First-principles data

GGA-PBEsol predicts that a 2D sheet of tungsten disulfide (WS$_2$) has an electron affinity of 3.77 eV.
LAK gives ordered Cs$_{0.5}$Li$_{0.5}$PbCl$_3$ [P4/mmm, No. 123] an electron effective mass of 0.66 m_e.